DFT results

tantalum pentoxide (Pbam, orthorhombic), Nb on the Ta site, 1 in every 8 substituted
functional: BLYP
remark: doubtful: it includes the strain energy of another functional's geometry
energy of substitution: 0.79 eV